At the r²SCAN level, YCu$_{3}$O$_{4}$ (yttrium copper oxide) (Pm$\bar{3}$n) shows a density of states within about 0.4 eV of the Fermi level of 0.391 states/eV per atom.